According to rev-vdW-DF2//r²SCAN+rVV10, the etch step (*Ge)3GeH + HCl(g) → (*Ge)2GeHCl + *GeH (HCl breaking the Ge-Ge back bond) on Ge(111), with one H on each top Ge atom (1.25 nm² cell) (remark: r2SCAN+rVV10 missed its lab check on barriers) has an activation barrier relative to the adsorbed reactants of 1.63 eV, a relative TS energy (separated reactants = 0) of 1.48 eV, a backward activation energy Ea,b of 1.13 eV and an overall Ea (max. rise from any state to a later state) of 1.63 eV.

At the r²SCAN+rVV10 level, the reaction SiCl2(g) + Cl* → SiCl3* (insertion in a surface bond) at a surface Si atom on chlorine-terminated Si(001)-2×1 surface, in-plane strain −1.5% (positive = tensile) (2.29 nm² slab cell) (remark: not checked against measurements) shows an activation barrier relative to the adsorbed state of 0.35 eV, a saddle-point energy relative to the separated reactants of 0.07 eV, a ΔE‡_rev of 1.63 eV and an energetic span of the reaction path (largest rise from any state to a later one) of 0.35 eV.

At the rev-vdW-DF2//r²SCAN+rVV10 level, the reaction S (adatom) + Si (top layer) → S (top layer) + Si (adatom) (an adatom's exchange into the top layer) on clean Si(001)-2×1, strained by +1.5% in its plane (2.44 nm² cell) (remark: not checked against measurements; a bare dimer is flat rather than buckled in some state; a higher saddle may lie on the way; a structure isn't fully relaxed; its electronic state is in doubt; on this stretched face a flat dimer may be lower; the path was followed in a higher electronic state) shows a barrier height of 1.57 eV and a ΔE‡_rev of 0.63 eV.

At the RPBE//r²SCAN+rVV10 level, the reaction C6H15O3Si* + H2 → Si(nPr)(OMe)3 + H* at a full inhibitor layer of trimethoxy(propyl)silane (bound by Si(nPr)(OMe)3 → SiC6H15O3* + ½ H2; 1.9 per nm²) on bare Ru(0001) slab (lateral cell area: 1.57 nm²) (remark: r2SCAN+rVV10 missed its lab check on layers' densities and losses; a barrierless path may exist; a higher saddle may lie on the way; the adsorbed molecule has a nearly broken bond; the reference surface relaxed to a lower form) shows an activation energy from the adsorbed state of -0.10 eV.

According to HSE06-D3(BJ)//r²SCAN+rVV10, the reaction Hf-O-H* + LaCp3 → Hf-O-La(C5H5)2* + CpH (next cycle's ligand exchange; following O-H* + HfCl4 → O-HfCl3* + HCl and then O-HfCl3* + H2O → O-HfCl2(OH)* + HCl and then O-HfCl2(OH)* + H2O → O-HfCl(OH)2* + HCl and then O-HfCl(OH)2* + H2O → O-Hf(OH)3* + HCl; the grafted Hf is bonded to one O and one OH of the surface) on hydroxylated α-cristobalite SiO2(101) with 4.9 single silanols per nm² (1.63 nm² slab cell) (remark: r2SCAN+rVV10 missed its lab check on barriers) has an activation barrier relative to the adsorbed state of 0.80 eV, a saddle-point energy relative to the separated reactants of -0.73 eV, a reverse barrier from the adsorbed products of 0.60 eV and an energetic span δE, max(Ej − Ei) with state j after state i, desorption included of 1.16 eV.

At the HSE06-D3(BJ)//r²SCAN+rVV10 level, the etch step (*N)2(*NH)SiF + NH3(g) → (*N)2SiF(NH2)···*NH2 (NH3 adding across the Si-N back bond (to *NH)) on β-Si3N4(0001) with 6.0 NH2 and 6.0 NH per nm² (1.50 nm² cell) (remark: r2SCAN+rVV10 missed its lab check on barriers; a higher saddle may lie on the way) shows an activation barrier relative to the adsorbed reactants of 2.30 eV, a relative TS energy (separated reactants = 0) of 1.97 eV and a backward activation energy Ea,b of 0.61 eV.

According to HSE06-D3(BJ)//r²SCAN+rVV10, the etch step CH3F(g) → CH3 (on 1 N) + F (on 1 Al) (CH3F breaking its C-F bond) on bare AlN(10-10) slab (periodic slab with a lateral area of 0.93 nm²) (remark: not checked against measurements) has an activation barrier relative to the adsorbed reactants of 1.11 eV, a relative TS energy (separated reactants = 0) of 0.22 eV and a backward activation energy Ea,b of 3.96 eV.

According to HSE06-D3(BJ)//r²SCAN+rVV10, the reaction GaCH3(g) + H* → GaH(CH3)* (insertion in a surface bond) at a surface P atom on InP(001)-2×2:H (a single H on every dimer, surface cell of 1.39 nm²) (remark: not checked against measurements) has an activation barrier relative to the adsorbed state of 0.52 eV, a saddle-point energy relative to the separated reactants of -0.35 eV and a ΔE‡_rev of 1.38 eV.

At the optB88-vdW//r²SCAN+rVV10 level, the reaction HfCl4 → HfCl3* + Cl* on bare Rh(111) slab (lateral cell area: 0.99 nm²) (remark: r2SCAN+rVV10 missed its lab check on barriers; its electronic state is in doubt; r2SCAN+rVV10's magnetism here may be an artefact) shows an activation energy from the adsorbed state of 0.23 eV and an ETS − E(separated reactants) of -1.90 eV.

At the ωB97M-V//r²SCAN+rVV10 level, the etch step Br2(g) → Br (on 1 O) + Br (on 1 Ti) (Br2 breaking its Br-Br bond) on TiO2 (rutile, P4₂/mnm, clean (110) surface) (lateral cell area of 1.15 nm²) (remark: not checked against measurements; sensitive to the slab's thickness) shows an activation barrier relative to the adsorbed state of 1.10 eV, a transition-state energy vs. reactants at infinite separation of 0.39 eV, an activation barrier in the reverse direction of 0.77 eV and an effective barrier, defined as the largest rise from any state to a later state of 1.10 eV.

At the ωB97M-V//r²SCAN+rVV10 level, the reaction SiH4(g) + Cl* → H* + SiH3Cl(g) (exchange with a surface group; the two bonds swap partners) at a surface Ge atom next to Si on Cl-passivated Si(001)-(2×1) (2.36 nm² slab cell) (remark: not checked against measurements; other bonds change too) shows an activation barrier relative to the adsorbed state of 1.36 eV, a saddle-point energy relative to the separated reactants of 1.20 eV and a reverse barrier from the adsorbed products of 1.53 eV.

According to RPBE//r²SCAN+rVV10, the reaction O-Zr(C5H5)(NMe2)2* → O-Zr(C5H5)(NMeCH2)* + HNMe2 (hydrogen transfer between ligands; following O-H* + ZrCp(NMe2)3 → O-Zr(C5H5)(NMe2)2* + HNMe2; the grafted Zr is bonded to two O of the surface) on hydroxylated monoclinic ZrO2(-111), with 4.5 bridging OH per nm² (1.33 nm² cell) (remark: not checked against measurements) has a barrier height of 1.96 eV, a reverse barrier from the adsorbed products of 0.43 eV and an energetic span δE, max(Ej − Ei) with state j after state i, desorption included of 1.96 eV.

According to HSE06-D3(BJ)//r²SCAN+rVV10, the reaction O-H* + SiMe2(NMe2)2 → O-SiMe2(NMe2)* + HNMe2 (SiMe2(NMe2)2 = bis(dimethylamino)dimethylsilane) on a-Al2O3 with a surface OH coverage of 7.2 per nm² (lateral cell area: 1.11 nm²) (remark: r2SCAN+rVV10 missed its lab check on barriers; a higher saddle may lie on the way; one patch of a glass that a learned potential made; the slab has a lower form) has an activation energy from the adsorbed state of 0.98 eV and an ETS − E(separated reactants) of -0.42 eV.

According to rev-vdW-DF2//r²SCAN+rVV10, the reaction 2 Bi (top layer) → Bi2(g) + a dimer vacancy (desorption of a group V dimer) at the two atoms of one dimer (bare Bi and bare Bi) on clean Si(001)-2×1, strained by +3.0% in its plane, with its top layer of Bi (2.51 nm² slab cell) (remark: not checked against measurements; for the first to leave a perfect terrace; its electronic state is in doubt; no saddle was found) has a barrier height of 4.26 eV.

At the r²SCAN+rVV10 level, the reaction OMe* + H* → MeOH (ligand's removal by adsorbed hydrogen; following MeOH → OMe* + H*) on uncovered Ir(111) surface (1.02 nm² slab cell) (remark: not checked against measurements) shows a reaction barrier referenced to the starting point of the path of 0.50 eV, a reverse barrier from the adsorbed products of 0.80 eV and an energetic span δE, max(Ej − Ei) with state j after state i, desorption included of 0.84 eV.

According to RPBE//r²SCAN+rVV10, the reaction O-ZnEt* + H2O → O-Zn(OH)* + C2H6 (co-reactant's ligand exchange; following O-H* + ZnEt2 → O-ZnEt* + C2H6; the grafted Zn is bonded to two O of the surface) on OH-terminated amorphous InGaZnO4 (6.9 OH/nm²) (1.16 nm² slab cell) (remark: r2SCAN+rVV10 missed its lab check on barriers; one patch of a glass that a learned potential made; the barrier may be largely the molecule's release from another site) has an activation barrier relative to the adsorbed state of 1.86 eV, a saddle-point energy relative to the separated reactants of 1.65 eV and a reverse barrier from the adsorbed products of 1.20 eV.

At the HSE06-D3(BJ)//r²SCAN+rVV10 level, the reaction SiH2Cl2(g) → SiHCl2* + H* (dissociative adsorption; SiHCl2 goes to the Sn atom and H to the Ge atom) at neighbouring atoms of two dimers in one row (bare Ge and bare Sn) on 2×1-reconstructed clean Ge(001) (2.56 nm² slab cell) (remark: r2SCAN+rVV10 missed its lab check on barriers) shows an activation barrier relative to the adsorbed state of 0.68 eV, a saddle-point energy relative to the separated reactants of 0.12 eV, a ΔE‡_rev of 1.25 eV and an energetic span of the reaction path (largest rise from any state to a later one) of 0.68 eV.

At the rev-vdW-DF2//r²SCAN+rVV10 level, the reaction AsH3 → AsH2* + H* (with the H going to the surface's O) on amorphous HfO2 with 6.7 OH per nm² (1.19 nm² cell) (remark: r2SCAN+rVV10 missed its lab check on barriers; one patch of a glass that a learned potential made; other bonds change too) shows an activation energy from the adsorbed state of 0.79 eV and an ETS − E(separated reactants) of 0.36 eV.

At the r²SCAN+rVV10 level, the reaction H2 → H* + H* (dissociative adsorption) on uncovered Mo(110) surface (1.12 nm² slab cell) (remark: this method missed its lab check on barriers) shows an activation barrier relative to the adsorbed state of 0.04 eV, a saddle-point energy relative to the separated reactants of -0.45 eV and a ΔE‡_rev of 1.18 eV.

According to ωB97M-V//r²SCAN+rVV10, the reaction O-Hf(C5H5)(NMe2)2* + H2O → O-Hf(C5H5)(NMe2)(OH)* + HNMe2 (co-reactant's ligand exchange; following O-H* + HfCp(NMe2)3 → O-Hf(C5H5)(NMe2)2* + HNMe2; the grafted Hf is bonded to one O of the surface) on OH-terminated amorphous Ta2O5 (4.7 OH/nm²) (1.27 nm² slab cell) (remark: r2SCAN+rVV10 missed its lab check on barriers; a higher saddle may lie on the way; a lower path may exist; one patch of a glass that a learned potential made; the barrier may be largely the molecule's release from another site) has an activation barrier relative to the adsorbed state of 0.66 eV and a saddle-point energy relative to the separated reactants of -0.16 eV.

According to r²SCAN+rVV10, the reaction H(g) + Cl* → HCl(g) (abstraction by a radical) at a surface Si atom on Cl/Si(001)-(2×1) with one subsurface C atom under the active site (2.36 nm² slab cell) (remark: this method missed its lab check on barriers) has an activation barrier relative to the adsorbed state of 0.29 eV, a saddle-point energy relative to the separated reactants of 0.22 eV, a reverse barrier from the adsorbed products of 0.81 eV and an energetic span δE, max(Ej − Ei) with state j after state i, desorption included of 0.29 eV.

According to r²SCAN+rVV10, the reaction pyrrole → C4H4N* + H* (by C-H scission) on bare Cu(111) slab (lateral cell area: 0.88 nm²) (remark: this method missed its lab check on barriers) has an activation energy from the adsorbed state of 1.39 eV and an ETS − E(separated reactants) of 0.49 eV.

At the RPBE//r²SCAN+rVV10 level, the ligand transfer F* + TiCl4 → Cl* + TiFCl3, which hands Cl to a top Sn atom (originally bonded to 6 F) on SnF4(001) slab (lateral cell area of 1.65 nm²) (remark: r2SCAN+rVV10 missed its lab check on barriers) shows an activation barrier relative to the adsorbed state of 0.41 eV, a transition-state energy vs. reactants at infinite separation of 1.01 eV, a reverse barrier from the adsorbed products of 0.99 eV and a highest overall barrier between any state and a later state, with the desorption step counted of 1.01 eV.